DFT results

At the PET-OMat-S+D3(BJ) (machine-learned potential) level, Rb2CsRhF6 in Fm-3m (remark: without LO-TO splitting) shows a maximum zone-center phonon frequency (no LO-TO splitting) of 534 cm⁻¹.